DFT results

| Crystal | Symmetry | Case | Functional | Result |
|---|---|---|---|---|
| Ba4Sc2Ni2O9 (barium scandium nickel oxide) | Fmmm | - | DFT-r2SCAN | magnetic moment per atom 0.00 μB/atom |
| TaNbC2 (tantalum niobium carbide) | Cm | uniaxial strain ∥ [001]: -1% | PET-OMat-S (machine-learned potential) | strain energy per atom 1.310 meV per atom; stress along the uniaxial loading direction (positive for tension) -3.793 GPa |